Calculated properties

According to r2SCAN, H_i defect in amorphous In-Ga oxide, cation ratio In:Ga = 1:5 (charge state -1, OH group bound to Ga (2.00 Å) and In (2.05 Å) through O, H···O distance to the next O 1.86 Å) (remark: a learned potential made the glass; this method's wavenumbers just missed their lab check) has a harmonic O–H bond-stretching wavenumber of 3440 cm-1, a r(O–H) of 0.979 Å and a Bader charge of H of 0.61 e.

At the ωB97M-V/C-PCM//B3LYP-D4 level, the aqueous cleavage of the Si-O bond of SiF2-O in the ring SiF2O(SiH2O)4 (a cluster model of SiO2) by acid hydrolysis with H3O⁺ (with 3 extra explicit water molecules and 1 M etchant, via an associative route) (remark: this method missed its lab check; probably too high, as the hydronium must stay beside the bond) shows a Gibbs free energy of association of the separated reactants into the reactant complex at 25 °C of 44.4 kJ mol⁻¹, a G_rel of the 1st TS (forming Si–O bond, 25 °C, zero at separated reactants) of 79.4 kJ mol⁻¹, a Gibbs free energy at 25 °C of adduct intermediate Int1 referenced to the infinitely separated reactants of 72.8 kJ mol⁻¹, a free energy of the hydrogen-transfer transition state TS2 with respect to the isolated reactants at 25 °C of 91.4 kJ mol⁻¹, a ΔG(separated reactants → adduct Int2) at 25 °C of 88.7 kJ mol⁻¹ and a free energy of the third activated complex (H transfer) relative to the sum of the individual reactant free energies at 25 °C of 90.3 kJ mol⁻¹.